gallium mononitride, (Li(Ga) + Sn(Ga)) complex, charge 0, spin 1/2, about C1 symmetry, nucleus: Ga with 4 N at 1.92 to 1.95 Å, 1.95 Å from the atom with the most spin by DD-PBE0 on HSE06 geometries (remark: the isotropic part lacks core polarization) → Fermi contact term for ⁶⁹Ga -90.5 MHz, b(⁶⁹Ga) (axial hf term, A∥ = a + 2b) 2.51 MHz
complex between the products RhF4I2 and HF of the gas-phase RhF5I + HI protolysis, 2S+1 = 2 by ωB97X-D3(BJ) (remark: spin-contaminated) → hydrogen–fluorine distance for the bond that the reaction forms 0.99 Å, Mayer bond index of the H-F bond that the reaction creates 0.78
gallium monoarsenide (F-43m, #216), As vacancy at the As core of the perfect 60° dislocation, Burgers vector 1/2⟨110⟩, line along ⟨110⟩, glide plane (111), core structure: glide set, with a 5/7 ring and a single period, one defect per 16.0 Å of line by r2SCAN (remark: this method missed its lab check in Si) → defect–dislocation binding energy for q = 0, positive for attraction 2.73 eV
bare Ag(111) surface, ordered monolayer of the phosphonic acid C11H23O3P (R-PO(OH)2 → RPO3H* + ½ H2, R = undec-10-enyl) by optB88-vdW on rev-vdW-DF2 geometries (remark: not checked against measurements; a small difference, which magnifies errors) → ΔE per added molecule (3.47 → 3.97 molecules/nm², ΔE < 0 favorable) -2.8 eV, ΔE per added molecule (3.97 → 4.63 molecules/nm², ΔE < 0 favorable) -2.1 eV
wurtzite ZnO with scandium substituted on 8.33% of cation sites and a compensating cation-vacancy concentration of 4.17% of cation sites, stress-free, Zn42Sc4O48 SQS supercell, one configuration by r2SCAN (remark: the same calculation in HSE06 missed its lab check) → calculated VBM–CBM gap (counting any defect levels) 1.59 eV
α-Al2O3 (R-3c), C on Al's site next to Si on Al's site, charge 0 by r2SCAN (remark: such values missed their lab check, which had only other elements) → initial-state Al 2p BE shift vs. pristine bulk (one atom, 2.6 Å from defect center) 0.19 eV, initial-state Al 2p BE shift vs. pristine bulk (one atom, 3.9 Å from defect center) 0.01 eV
magnesium monoxide, vanadium at the Mg position, charge state +1, 2 unpaired electrons, free-carrier scattering neglected, defect concentration 1 × 10²⁰ cm⁻³ by r2SCAN + T-matrix and Boltzmann transport (remark: this method missed its lab check on dopants that give free carriers; the defect's scattering is probably a little low; leaves out scattering by the defect's spin or reorientation) → mode-averaged phonon-defect scattering rate at ν = 2 THz 0.12 ns⁻¹, mode-averaged phonon-defect scattering rate at ν = 3 THz 0.52 ns⁻¹, mode-averaged phonon-defect scattering rate at ν = 4 THz 1.8 ns⁻¹, mode-averaged phonon-defect scattering rate at ν = 6 THz 25 ns⁻¹, mode-averaged phonon-defect scattering rate at ν = 8 THz 55 ns⁻¹, mode-averaged phonon-defect scattering rate at ν = 12 THz 86 ns⁻¹
diffusion of the interstitial O along the metastable form of the coincidence interface of Al3Sc(111) with N-terminated wurtzite AlN(000-1), coincidence-site match of 4:13 surface cells, θ = 13.9°, AlN strain 3.2%, 3.2% by RPBE (remark: the same calculation in r2SCAN missed its lab check; an idealized interface; the clean interface may be only metastable) → defect segregation energy, E_seg, from the Al3Sc bulk to the boundary (negative for attraction) -1.91 eV